Calculated properties

Formula	Case	Theory	Remark	Summed IR stretch intensity (after the step, E ⊥ surface) [km/mol]
α-cristobalite SiO2(101) with 4.9 single silanols per nm²	those unreacted O-H bonds that were held in place (5 per cell) around the step O-H* + RuCp2 → O-Ru(C5H5)* + CpH, 1.6 nm² cell	finite-field PBEsol	not checked against measurements; the product may have lower forms; each bond is taken as a local mode	22
hydroxylated monoclinic HfO2(001) (bridging OH density 7.6 nm⁻²)	those unreacted O-H bonds that were held in place (2 per cell) around the step O-H* + MoO2Cl2 → O-MoO2Cl* + HCl, supercell cross-section 1.1 nm²	finite-field PBEsol	not checked against measurements; the product may have lower forms; each bond is taken as a local mode	19